Simulation summary

| Formula | Theory | Remark | Nearest-neighbor As distance at the saddle point of the minimum-barrier hop [Å] | Height h at the TS of the most favorable hop, above the top atom of the clean surface [Å] | Bader partial charge at the lowest-barrier hop's transition state [e] | Unsigned Hirshfeld spin moment of the adatom in the transition state for the easiest hop [Bohr magnetons] |
|---|---|---|---|---|---|---|
| As/InAs(110) (single adatom, bare surface) | r2SCAN+rVV10 | probably depends on the cell's size | 2.67 | 0.06 | -0.27 | 0.31 |